{"formula": "LiNbO2", "sg": "P63/mmc", "case": "Mg substituting for Nb, 1 in 8", "xc": "LDA", "remark": "doubtful", "total magnetization of the cell [μB]": 0.192, "max. atomic spin moment ms [μB]": 0.045}
{"formula": "CrPd14Ga", "sg": "P4/mmm", "case": "neutral B interstitial, 32-atom cell", "xc": "HSE12", "remark": "doubtful", "total magnetization of the cell [μB]": 2.904}
{"formula": "chalcopyrite silver aluminum disulfide", "sg": "No. 122", "case": "substitutional iridium on the aluminum site (Ir_Al), site fraction 1/8", "xc": "LDA", "total magnetization of the cell [μB]": 2.001, "max. atomic spin moment ms [μB]": 0.899}
{"formula": "Li2In2STe3", "sg": "No. 5", "case": "neutral vacancy on the indium sublattice (V_In), 32-site supercell", "xc": "GGA-PBEsol", "total magnetization of the cell [μB]": 1, "max. atomic spin moment ms [μB]": 0.253}
{"formula": "GeBrAt", "sg": "P3m1", "case": "neutral At vacancy, 27-atom cell", "xc": "r2SCAN+rVV10", "remark": "doubtful: the moment doesn't fit the electron count, so bands are partly filled on this k-mesh", "total magnetization of the cell [μB]": 0.750, "max. atomic spin moment ms [μB]": 0.089}
{"formula": "W2Mo2S5Se3", "sg": "No. 8", "case": "substitutional antimony on the sulfur site (Sb_S) (site 5 of 5), 10% Sb doping", "xc": "rVV10", "remark": "doubtful: the moment doesn't fit the electron count, so bands are partly filled on this k-mesh", "total magnetization of the cell [μB]": 0.806, "max. atomic spin moment ms [μB]": 0.124}
{"formula": "wurtzite gallium monophosphide", "case": "substitutional tellurium on the gallium site (Te_Ga), site fraction 1/18", "xc": "vdW-DF-cx", "remark": "doubtful", "total magnetization of the cell [μB]": 0.253, "max. atomic spin moment ms [μB]": 0.078}
{"formula": "Sr4NiO6", "sg": "No. 167", "case": "neutral vacancy on the nickel sublattice (V_Ni), 44-site supercell", "xc": "GGA-PBEsol", "total magnetization of the cell [μB]": 4, "max. atomic spin moment ms [μB]": 0.309}
{"formula": "In4TeS3", "sg": "No. 6", "case": "substitutional germanium on the indium site (Ge_In) (site 3 of 4), 6.25% Ge doping", "xc": "r2SCAN+D3(BJ)-ATM", "total magnetization of the cell [μB]": 1, "max. atomic spin moment ms [μB]": 0.166}
{"formula": "cobalt metaborate", "sg": "No. 15", "case": "substitutional antimony on the cobalt site (Sb_Co), 25% Sb doping", "xc": "r²SCAN", "remark": "not the ground state", "total magnetization of the cell [μB]": 8, "max. atomic spin moment ms [μB]": 2.504}
{"formula": "Cd3HgS3Se", "sg": "No. 8", "case": "substitutional copper on the mercury site (Cu_Hg), site fraction 1/4", "xc": "optPBE-vdW", "remark": "doubtful", "total magnetization of the cell [μB]": 0.493, "max. atomic spin moment ms [μB]": 0.156}
{"formula": "frankdicksonite (barium difluoride)", "case": "substitutional cesium on the barium site (Cs_Ba), site fraction 1/8", "xc": "r2SCAN+D3(BJ)", "total magnetization of the cell [μB]": 1, "max. atomic spin moment ms [μB]": 0.081}
{"formula": "Y2CoNi4Ge3", "sg": "No. 115", "case": "substitutional arsenic on the germanium site (As_Ge) (5-fold site), site fraction 1/9", "xc": "LDA", "remark": "doubtful", "total magnetization of the cell [μB]": 5.66}
{"formula": "ScMoO4F", "sg": "No. 12", "case": "neutral vacancy on the scandium sublattice (V_Sc), 28-site supercell", "xc": "r²SCAN", "remark": "doubtful: the cell isn't fully relaxed", "total magnetization of the cell [μB]": 3, "max. atomic spin moment ms [μB]": 0.735}
{"formula": "GaAl5As2Sb4", "sg": "No. 156", "case": "neutral vacancy on the gallium sublattice (V_Ga), 48-site supercell", "xc": "GGA-PBEsol", "remark": "doubtful", "total magnetization of the cell [μB]": 0.280, "max. atomic spin moment ms [μB]": 0.034}
{"formula": "disilicon dinitride oxide", "sg": "No. 36", "case": "substitutional rhodium on the silicon site (Rh_Si), site fraction 1/12", "xc": "r²SCAN", "total magnetization of the cell [μB]": 1, "max. atomic spin moment ms [μB]": 0.544}